Computed values

intermetallic Ti2CoCuAl4 (No. 166), +1% biaxial strain in the (11-20) plane; r2SCAN meta-GGA; volume per atom: 14.1 Å3/atom
Ce2Se2BrCl (No. 115), +2% uniaxial strain along [001], other dimensions held; OFR2 (remark: doubtful: the average over energy may be far from the value at the Fermi level itself, and can even change the other way); DOS near EF (about ±0.2 eV): 1.758 states/eV per atom
MgCdSn4O6 (Pm); rev-vdW-DF2; formation energy: -1.51 eV atom⁻¹
1T-NbS2 (P-3m1), at 1 GPa; DFT-LDA; DOS near EF (about ±0.2 eV): 0.508 states/eV per atom; average Fermi velocity: 5.184 10⁵ m/s
lithium barium niobium oxide (Li2BaNb2O7) (No. 139), on the lattice of Li2SrNb2O7; GW (G0W0@r²SCAN); computed VBM–CBM gap: 3.01 eV
L12 titanium trialuminide, -0.75% biaxial strain in the (001) plane; r2SCAN meta-GGA; DOS near EF (about ±0.2 eV): 0.546 states/eV per atom; average Fermi velocity: 5.424 10⁵ m/s; E(ε) − E(0): 1.383 meV per atom; half-trace of the in-plane stress tensor (compression negative): -1.886 GPa
intermetallic W2IrRh3Al2 (No. 63); GGA-PBEsol; computed VBM–CBM gap: 0.00 eV
yttrium chromium silicide (YCr2Si2) (No. 139), +2% biaxial strain in the (001) plane; HSE06 hybrid DFT; magnetic moment per atom: 0.00 μB per atom